Simulation summary

α-cristobalite SiO2(101) surface with 4.9 single silanol groups per nm², C atom (in C4H10AlO3; bonded to 3 H and C; one of 2 alike) of the adsorbed product of the step O-AlEt2* + O3 → O-AlEt(OOOEt)* (earlier: AlEt3 monomer binds at O-H and loses Et as C2H6), surface coverage 0.61 nm⁻² by PBEsol ΔSCF on r2SCAN+rVV10 geometries (remark: not checked against measurements; the product may have lower forms) → ΔBE(C 1s) vs. C bonded to 3 H and C in AlEt3(g) -0.45 eV
hydroxylated α-Al2O3 (0001) facet with bridge-bonded OH at a surface concentration of 15.3/nm², C atom (in C4H10AlO; bonded to 2 H, O and C) of the adsorbed product of the step O-AlEt2* + H2O2 → O-AlEt(OEt)* + H2O (earlier: AlEt3 monomer binds at O-H and loses Et as C2H6), surface coverage 0.73 nm⁻² by HSE06 ΔSCF on r2SCAN+rVV10 geometries (remark: not checked against measurements; the product may have lower forms) → ΔBE(C 1s) vs. C bonded to 3 H and C in AlEt3(g) 0.16 eV
Ru(0001) surface with a 1/4 ML p(2×2) oxygen adlayer in hcp hollow sites, C atom (bonded to 3 H and N; one of 8 alike) of intact adsorbed Hf(NMe2)4, surface coverage 0.99 nm⁻² by RPBE ΔSCF on r2SCAN+rVV10 geometries (remark: not checked against measurements) → core-level C 1s binding-energy shift (relative to C bonded to 3 H and N in gaseous Hf(NMe2)4, a mean over 8 such atoms, after adding the adsorbate-free surface's work function) -0.83 eV
fluorinated (001) surface of monoclinic HfO2 with a bridging F coverage of 7.6 nm⁻², C atom (bonded to H and 2 C; one of 5 alike) of intact adsorbed aniline, surface coverage 0.95 nm⁻² by r2SCAN ΔSCF on r2SCAN+rVV10 geometries (remark: not checked against measurements; one of several forms of this termination; the surface is metastable, as it has a lower form) → core-electron binding-energy shift of C 1s relative to C bonded to H and 2 C in aniline vapour, averaged over 5 such atoms 0.23 eV, initial-state part of the C 1s shift (relative to C bonded to H and 2 C in gaseous aniline, a mean over 5 such atoms) 1.15 eV, final-state (screening) part of the C 1s shift (relative to C bonded to H and 2 C in gaseous aniline, a mean over 5 such atoms) -0.92 eV
clean AlN(10-10), C atom (in C4H10Al; bonded to 2 H, C and Al) of reacted AlEt3 (split into C4H10Al (on Al and N) and C2H5 (on Al)), surface coverage 1.08 nm⁻² by PBEsol ΔSCF on r2SCAN+rVV10 geometries (remark: not checked against measurements; other products may be lower) → C 1s CLS (ref. C bonded to 2 H, C and Al in AlEt3 gas) -0.34 eV
Ir(111), with a quarter layer of O in fcc hollows (2×2), C atom (bonded to 3 H and N) of intact adsorbed HNEtMe, coverage 0.98 per nm² by PBEsol ΔSCF on r2SCAN+rVV10 geometries (remark: not checked against measurements) → core-level C 1s binding-energy shift (relative to C bonded to 3 H and N in gaseous HNEtMe, after adding the adsorbate-free surface's work function) -0.43 eV
bare, distorted (100) surface of cubic TaN, C atom (bonded to O and Co, and to Ta of the surface; one of 4 alike) of intact adsorbed dicobalt hexacarbonyl tert-butylacetylene, surface coverage 0.65 nm⁻² by PBEsol ΔSCF on r2SCAN+rVV10 geometries (remark: not checked against measurements; the thin slab distorts; the surface is metastable, as it has a lower form; a lower magnetic state wasn't used; partly dissociated, with a bond stretched by over 18%; the slab is probably too thin, so it may be 0.4 eV off) → core-level C 1s binding-energy shift (relative to C bonded to O and Co in gaseous CCTBA, a mean over 6 such atoms, after adding the adsorbate-free surface's work function) -4.65 eV
monoclinic ZrO2 in P21/c, C–N defect pair (C_O–N_O), charge +3, on the O site with 3 Zr at 2.05 to 2.16 Å, atom: C with 1 N at 1.18 Å and 2 Zr at 2.45 to 2.49 Å, part of the defect by r2SCAN ΔSCF (remark: such values missed their lab check; less sure, as charge may have moved towards the hole) → C 1s core-level binding energy shift relative to interstitial C in charge state +4 -5.07 eV, final-state screening term in ΔEB(C 1s) relative to C_i(q = +4) -0.45 eV
H/Si(100)-(2×1) (1 ML, one H per dimer atom), C atom (in C5H12CuNO; bonded to 3 H and N; one of 2 alike) of the adsorbed product of the step Si-H* + Cu(dmap)2 → Si-Cu(dmap)* + Hdmap (dmap = 1-dimethylamino-2-propoxo), surface coverage 0.85 nm⁻² by PBEsol ΔSCF on r2SCAN+rVV10 geometries (remark: not checked against measurements; the product may have lower forms) → ΔEB(C 1s) relative to C bound to 4 H in CH4(g) -0.26 eV
clean Co(0001), C atom (bonded to H and 2 C, and to 3 Co of the surface) of intact adsorbed Pt(MeCp)Me3, surface coverage 1.19 nm⁻² by RPBE ΔSCF on r2SCAN+rVV10 geometries (remark: not checked against measurements; at best metastable, as a reacted form is lower) → core-level C 1s binding-energy shift (relative to C bonded to H, 2 C and Pt in gaseous Pt(MeCp)Me3, 1.41, 1.43 and 2.33 Å from its heavy neighbours, after adding the adsorbate-free surface's work function) -0.05 eV